First-principles data

* tetragonal Ta2NbMo5 (I4/mmm): MS-PBEl volume per atom 16.3 Å3/atom
* orthorhombic NaEuAg2Cu2Ge4 (C222): HSE06 (remark: doubtful: it includes the strain energy of another functional's geometry) formation enthalpy -0.14 eV/atom